Computed values

| Compound | Case | Theory | Remark | A_iso(¹³⁹La) [MHz] | Lanthanum-139 axial hyperfine parameter b (with A∥ = a + 2b) [MHz] |
|---|---|---|---|---|---|
| hexagonal La2O3 | yttrium–yttrium defect pair (Y_{La}–Y_{La}), charge +1, spin 1/2, about Cs symmetry, nucleus: La with 7 O at 2.33 to 2.93 Å, 2.93 Å from the atom with the most spin | HSE06 | the isotropic part lacks core polarization | -1.50 | 2.28 |